Calculated properties

## monoclinic ZrO2 (P21/c), Ca on Zr's site, charge -1, spin 1/2, about C1 symmetry, nucleus: Zr with 7 O at 2.05 to 2.26 Å, 4.77 Å from the atom with the most spin
hybrid DFT (HSE06) results
remark: this charge is never the stable one; the isotropic part is numerically unsure by about 3 MHz; the isotropic part lacks core polarization
smallest-magnitude principal value of the ⁹¹Zr hyperfine tensor: -0.36 MHz
zirconium-91 principal hyperfine coupling (intermediate in magnitude): -0.39 MHz
zirconium-91 principal hyperfine coupling (largest in magnitude): -2.98 MHz

## bixbyite Y2O3, pair made of a missing oxygen atom and a germanium dopant on an yttrium site, charge 0, spin 1/2, on the Y site with 6 O at a mean 2.28 Å, about C1 symmetry, nucleus: O with 4 Y at 2.21 to 2.35 Å, 3.86 Å from the atom with the most spin
hybrid DFT (HSE06) results
remark: this charge is never the stable one
¹⁷O Fermi contact term: -11.5 MHz
¹⁷O anisotropic HFCC A_aniso (A∥ = A_iso + 2A_aniso): -2.70 MHz
Voronoi spin population of the atom: 0.038 electrons
Ns↑ − Ns↓ in the atom's PAW sphere: 0.001 electrons
local p-channel spin population (PAW-sphere projection): 0.011 electrons